a free pair of neutral aluminum and calcium atoms (lowest-energy state found, separate α and β spatial orbitals) was studied in scalar-relativistic LDA (remark: unlike r2SCAN's), where its net number of unpaired spins (1.1 Å apart) equals 1. a free pair of neutral krypton and iodine atoms (lowest-energy state found, separate α and β spatial orbitals) was studied in scalar-relativistic PBE0 (remark: unlike r2SCAN's), where its net number of unpaired spins (0.5 Å apart) equals 3. Within scalar-relativistic LDA, an isolated pair of neutral Rh and In atoms (lowest electronic state found, spin-unrestricted) (remark: unlike r2SCAN's) is found to have a net number of unpaired spins (0.4 Å apart) of 2, a net number of unpaired spins (0.45 Å apart) of 2, a net number of unpaired spins (1.2 Å apart) of 0.00 and a net number of unpaired spins (2.2 Å apart) of 0.00. Within scalar-relativistic r²SCAN, a free pair of neutral lithium and osmium atoms (lowest-energy state found, separate α and β spatial orbitals) is found to have a net number of unpaired spins (0.125 Å apart) of 1, a net number of unpaired spins (0.15 Å apart) of 1, a net number of unpaired spins (0.2 Å apart) of 1, a net number of unpaired spins (0.25 Å apart) of 1, a net number of unpaired spins (0.3 Å apart) of 1 and a net number of unpaired spins (0.35 Å apart) of 1. Within scalar-relativistic CCSD(T), a free pair of neutral calcium and cesium atoms (lowest-energy state found, separate α and β spatial orbitals) (remark: unlike r2SCAN's) is found to have a net number of unpaired spins (1 Å apart) of 1. Within scalar-relativistic r²SCAN, a free pair of neutral manganese and antimony atoms (lowest-energy state found, separate α and β spatial orbitals) is found to have a net number of unpaired spins (1 Å apart) of 2, a net number of unpaired spins (1.1 Å apart) of 2, a net number of unpaired spins (1.2 Å apart) of 4, a net number of unpaired spins (1.3 Å apart) of 6, a net number of unpaired spins (1.4 Å apart) of 6 and a net number of unpaired spins (1.5 Å apart) of 6. an isolated pair of neutral P and Hg atoms (lowest electronic state found, spin-unrestricted) was studied in scalar-relativistic r²SCAN, where its net number of unpaired spins (0.6 Å apart) equals 1, its net number of unpaired spins (0.7 Å apart) equals 1, its net number of unpaired spins (0.8 Å apart) equals 1, its net number of unpaired spins (0.9 Å apart) equals 1, its net number of unpaired spins (1 Å apart) equals 1 and its net number of unpaired spins (1.1 Å apart) equals 1. Within scalar-relativistic ωB97M-V, a free pair of neutral iron and krypton atoms (lowest-energy state found, separate α and β spatial orbitals) (remark: unlike r2SCAN's) is found to have a net number of unpaired spins (0.4 Å apart) of 2. a free pair of neutral magnesium and rhenium atoms (lowest-energy state found, separate α and β spatial orbitals) was studied in scalar-relativistic r²SCAN, where its net number of unpaired spins (2.4 Å apart) equals 5 and its net number of unpaired spins (2.6 Å apart) equals 5. Within scalar-relativistic LDA, a free pair of neutral boron and molybdenum atoms (lowest-energy state found, separate α and β spatial orbitals) (remark: unlike r2SCAN's) is found to have a net number of unpaired spins (0.9 Å apart) of 1, a net number of unpaired spins (1.2 Å apart) of 1 and a net number of unpaired spins (1.6 Å apart) of 1. Within scalar-relativistic MP2, a free pair of neutral cobalt and mercury atoms (lowest-energy state found, separate α and β spatial orbitals) (remark: unlike r2SCAN's) is found to have a net number of unpaired spins (1.4 Å apart) of 3. Within scalar-relativistic Hartree-Fock, a free pair of neutral rhodium and tungsten atoms (lowest-energy state found, separate α and β spatial orbitals) (remark: unlike r2SCAN's) is found to have a net number of unpaired spins (0.8 Å apart) of 5, a net number of unpaired spins (0.9 Å apart) of 5, a net number of unpaired spins (1 Å apart) of 5, a net number of unpaired spins (1.1 Å apart) of 5 and a net number of unpaired spins (1.8 Å apart) of 1. a free pair of neutral carbon and ruthenium atoms (lowest-energy state found, separate α and β spatial orbitals) was studied in scalar-relativistic r²SCAN, where its net number of unpaired spins (1 Å apart) equals 0.00, its net number of unpaired spins (1.1 Å apart) equals 0.00, its net number of unpaired spins (1.2 Å apart) equals 0.00, its net number of unpaired spins (1.3 Å apart) equals 0.00 and its net number of unpaired spins (1.4 Å apart) equals 0.00. an isolated pair of neutral Li and Mn atoms (lowest electronic state found, spin-unrestricted) was studied in scalar-relativistic ωB97M-V (remark: unlike r2SCAN's), where its net number of unpaired spins (0.45 Å apart) equals 2, its net number of unpaired spins (0.5 Å apart) equals 2, its net number of unpaired spins (0.6 Å apart) equals 2, its net number of unpaired spins (0.7 Å apart) equals 2, its net number of unpaired spins (0.8 Å apart) equals 2 and its net number of unpaired spins (0.9 Å apart) equals 2. Within scalar-relativistic CCSD(T), a free pair of neutral helium and mercury atoms (lowest-energy state found, separate α and β spatial orbitals) (remark: unlike r2SCAN's) is found to have a net number of unpaired spins (0.35 Å apart) of 0.00 and a net number of unpaired spins (0.4 Å apart) of 0.00. a free pair of neutral nickel and tantalum atoms (lowest-energy state found, separate α and β spatial orbitals) was studied in scalar-relativistic r²SCAN, where its net number of unpaired spins (0.8 Å apart) equals 3, its net number of unpaired spins (0.9 Å apart) equals 3, its net number of unpaired spins (1 Å apart) equals 3, its net number of unpaired spins (1.1 Å apart) equals 3, its net number of unpaired spins (1.2 Å apart) equals 3 and its net number of unpaired spins (1.3 Å apart) equals 3. a free pair of neutral magnesium and sulfur atoms (lowest-energy state found, separate α and β spatial orbitals) was studied in scalar-relativistic Hartree-Fock (remark: unlike r2SCAN's), where its net number of unpaired spins (0.125 Å apart) equals 2, its net number of unpaired spins (0.15 Å apart) equals 2, its net number of unpaired spins (0.3 Å apart) equals 4 and its net number of unpaired spins (2 Å apart) equals 2. Within scalar-relativistic r²SCAN, a free pair of neutral fluorine and lutetium atoms (lowest-energy state found, separate α and β spatial orbitals) is found to have a net number of unpaired spins (1.5 Å apart) of 0.00 and a net number of unpaired spins (1.6 Å apart) of 0.00. a free pair of neutral molybdenum and iodine atoms (lowest-energy state found, separate α and β spatial orbitals) was studied in scalar-relativistic Hartree-Fock (remark: unlike r2SCAN's), where its net number of unpaired spins (0.4 Å apart) equals 3, its net number of unpaired spins (1.3 Å apart) equals 5, its net number of unpaired spins (1.4 Å apart) equals 5 and its net number of unpaired spins (1.5 Å apart) equals 5. a free pair of neutral zinc and thallium atoms (lowest-energy state found, separate α and β spatial orbitals) was studied in scalar-relativistic r²SCAN, where its net number of unpaired spins (1.5 Å apart) equals 1, its net number of unpaired spins (1.6 Å apart) equals 1, its net number of unpaired spins (1.8 Å apart) equals 1, its net number of unpaired spins (2 Å apart) equals 1, its net number of unpaired spins (2.2 Å apart) equals 1 and its net number of unpaired spins (2.4 Å apart) equals 1. an isolated pair of neutral Nb and Hg atoms (lowest electronic state found, spin-unrestricted) was studied in scalar-relativistic LDA (remark: unlike r2SCAN's), where its net number of unpaired spins (0.4 Å apart) equals 3 and its net number of unpaired spins (0.9 Å apart) equals 3. Within scalar-relativistic r²SCAN, a free pair of neutral calcium and titanium atoms (lowest-energy state found, separate α and β spatial orbitals) is found to have a net number of unpaired spins (1.2 Å apart) of 4, a net number of unpaired spins (1.3 Å apart) of 4, a net number of unpaired spins (1.4 Å apart) of 4, a net number of unpaired spins (1.5 Å apart) of 4, a net number of unpaired spins (1.6 Å apart) of 4 and a net number of unpaired spins (1.8 Å apart) of 4. Within scalar-relativistic PBE0, a free pair of neutral manganese and yttrium atoms (lowest-energy state found, separate α and β spatial orbitals) (remark: unlike r2SCAN's) is found to have a net number of unpaired spins (0.3 Å apart) of 2, a net number of unpaired spins (0.45 Å apart) of 2, a net number of unpaired spins (0.5 Å apart) of 0.00 and a net number of unpaired spins (2.2 Å apart) of 4. Within scalar-relativistic ωB97M-V, an isolated pair of neutral Xe and W atoms (lowest electronic state found, spin-unrestricted) (remark: unlike r2SCAN's) is found to have a net number of unpaired spins (0.6 Å apart) of 2, a net number of unpaired spins (2.2 Å apart) of 4 and a net number of unpaired spins (2.4 Å apart) of 4. a free pair of neutral nitrogen and titanium atoms (lowest-energy state found, separate α and β spatial orbitals) was studied in scalar-relativistic LDA (remark: unlike r2SCAN's), where its net number of unpaired spins (0.45 Å apart) equals 1 and its net number of unpaired spins (0.8 Å apart) equals 1. a free pair of neutral indium and tin atoms (lowest-energy state found, separate α and β spatial orbitals) was studied in scalar-relativistic r²SCAN, where its net number of unpaired spins (0.9 Å apart) equals 1, its net number of unpaired spins (1 Å apart) equals 1, its net number of unpaired spins (1.1 Å apart) equals 1, its net number of unpaired spins (1.2 Å apart) equals 1, its net number of unpaired spins (1.3 Å apart) equals 1 and its net number of unpaired spins (1.4 Å apart) equals 1. Within scalar-relativistic LDA, a free pair of neutral rhodium and barium atoms (lowest-energy state found, separate α and β spatial orbitals) (remark: unlike r2SCAN's) is found to have a net number of unpaired spins (0.8 Å apart) of 1. Within scalar-relativistic r²SCAN, a free pair of neutral germanium and technetium atoms (lowest-energy state found, separate α and β spatial orbitals) is found to have a net number of unpaired spins (1.6 Å apart) of 3 and a net number of unpaired spins (1.8 Å apart) of 3. a free pair of neutral rubidium and molybdenum atoms (lowest-energy state found, separate α and β spatial orbitals) was studied in scalar-relativistic r²SCAN (remark: spin-contaminated, so the true ground state's may differ), where its net number of unpaired spins (2.8 Å apart) equals 5 and its net number of unpaired spins (3 Å apart) equals 5. Within scalar-relativistic r²SCAN, a free pair of neutral sodium and silicon atoms (lowest-energy state found, separate α and β spatial orbitals) is found to have a net number of unpaired spins (0.35 Å apart) of 1, a net number of unpaired spins (0.4 Å apart) of 1, a net number of unpaired spins (0.45 Å apart) of 1, a net number of unpaired spins (0.5 Å apart) of 1, a net number of unpaired spins (0.6 Å apart) of 1 and a net number of unpaired spins (0.7 Å apart) of 1. Within scalar-relativistic MP2, an isolated pair of neutral K and Mo atoms (lowest electronic state found, spin-unrestricted) (remark: unlike r2SCAN's) is found to have a net number of unpaired spins (1.8 Å apart) of 3. Within scalar-relativistic r²SCAN, a free pair of neutral sulfur and rhodium atoms (lowest-energy state found, separate α and β spatial orbitals) is found to have a net number of unpaired spins (0.7 Å apart) of 1, a net number of unpaired spins (0.8 Å apart) of 1, a net number of unpaired spins (0.9 Å apart) of 3, a net number of unpaired spins (1 Å apart) of 3, a net number of unpaired spins (1.1 Å apart) of 3 and a net number of unpaired spins (1.2 Å apart) of 3.